Calculated properties

* Si, carbon–oxygen complex (C_i–O_i), charge 0, Cs symmetry: DFT (r2SCAN) mean distance from C to 3 Si neighbours (for the defect's C, 64-site cell, one k-point) 1.771 Å, mean distance from O to 2 Si neighbours (for the defect's O, 64-site cell, one k-point) 1.758 Å, net spin moment 0 μB